1. Ge$_2$PbSe$_3$ (No. 63): PET-OMat-S (machine-learned potential) (remark: doubtful: the cell and its end members may not have kept one structure) mixing enthalpy with respect to P63/mmc PbSe and P63/mmc GeSe 25.40 meV/atom